Crystal & Space group & Method & Result \\
\hline
BeCd$_4$Te$_5$ & I-4, #82 & an optimally tuned hybrid (PBE-based, with a spin-orbit correction) & theoretical E$_g$,dir − E$_g$,fund (OT hybrid functional) 0.00 eV \\
Ca2Ti3O8 & C2/m & an optimally tuned hybrid (PBE-based) & theoretical E$_g$,dir − E$_g$,fund (OT hybrid functional) 0.21 eV; tuned short-range exact-exchange mixing parameter 23.5 %; Wannier function spread (tuning orbital) 1.12 Å² \\
CdAs$_2$O$_6$ (cadmium metaarsenate) & P-31m, #162 & an optimally tuned hybrid (PBE-based, with a spin-orbit correction) & theoretical E$_g$,dir − E$_g$,fund (OT hybrid functional) 0.44 eV \\
Sr$_2$PbO$_4$ (strontium orthoplumbate) & Pbam, #55 & an optimally tuned hybrid (PBE-based, with a spin-orbit correction) & theoretical E$_g$,dir − E$_g$,fund (OT hybrid functional) 0.19 eV \\
Cd$_3$Te$_2$Se & Cc, #9 & an optimally tuned hybrid (PBE-based, with a spin-orbit correction) & theoretical E$_g$,dir − E$_g$,fund (OT hybrid functional) 0.00 eV \\
CdMgGe$_2$As$_4$ & I-4, #82 & an optimally tuned hybrid (PBE-based, with a spin-orbit correction) & theoretical E$_g$,dir − E$_g$,fund (OT hybrid functional) 0.00 eV \\
AgMg2GaTe4 & I-42m & an optimally tuned hybrid (PBE-based, with a spin-orbit correction) & theoretical E$_g$,dir − E$_g$,fund (OT hybrid functional) 0.00 eV \\
SrLi$_2$SiTe$_4$ & I-42m, #121 & an optimally tuned hybrid (PBE-based, with a spin-orbit correction) & theoretical E$_g$,dir − E$_g$,fund (OT hybrid functional) 0.00 eV \\